Calculations on Mg2Cd2SeTe3 [Amm2] with PBEsol+D3(BJ) (remark: doubtful: it includes the strain energy of another functional's geometry) yield an alloy formation enthalpy from the Amm2 parent compounds Cd₄SeTe₃ and Mg₄SeTe₃ of 3.571 meV atom⁻¹.